Computed values

Q: What does r2SCAN on r2SCAN+rVV10 geometries give for an N atom (bonded to 2 C and Hf) of intact adsorbed Hf(NMe2)4 on AlN(0001) with 75% OH and 25% H₂O on the top-layer Al sites (coverage 1.00 per nm²) (remark: the slab has an unscreened polarization field; the surface is metastable, as it has a lower form; at best metastable, as a reacted form is lower)?
A: The Bader charge of N (ground state) is -1.30 e, the Bader charge of N (with the core hole, counting its charge) is -1.20 e and the adsorbate's gain of Bader electrons with the core hole (which overstates the charge transfer) is 0.13.

Task: estimate the r2SCAN on r2SCAN+rVV10 geometries result for a surface N atom (bonded to 2 H, and to C of the adsorbate; donating an H bond to O; 1.7 Å above the adsorbate-free surface's top heavy atom) beside reacted CoCp(CO)2 (turned into C7H7CoNO2 (with NH2 from the slab, on Hf)) on monoclinic HfO₂(001) after amination, with bridge-bonded NH₂ at 3.8 nm⁻² and bridge-bonded OH at 3.8 nm⁻² (coverage 0.95 per nm²) (remark: the surface is metastable, as it has a lower form; other products may be lower; less sure, as electrons probably drifted into a level that the hole pulls down).
Answer: Bader charge of N (with the core hole, counting its charge) -1.33 e